Simulation summary

| formula | space group | method | mean atoms-in-molecules (AIM) charge on Cs [e] | mean atoms-in-molecules (AIM) charge on Mn [e] | mean atoms-in-molecules (AIM) charge on Sb [e] | mean atoms-in-molecules (AIM) charge on Cl [e] |
|---|---|---|---|---|---|---|
| MnCs4SbCl12 | P4/mmm | r2SCAN+U+rVV10 | 0.87 | 1.61 | 2.32 | -0.62 |